Simulation summary

FeB3 (P-6m2)
functional: r²SCAN
formation enthalpy: -0.07 eV per atom

Ru2VO6 (Pnnm, No. 58)
functional: r2SCAN+U
formation enthalpy: -1.66 eV per atom

RuO2 (ruthenium(IV) oxide) (P42/mnm, No. 136)
functional: r2SCAN+rVV10
formation enthalpy: -1.24 eV per atom
experiment: formation enthalpy -305 kJ/mol (tetragonal, 298 K)

Sr2Lu2O5 (Pbam, No. 55)
functional: r²SCAN
formation enthalpy: -3.43 eV per atom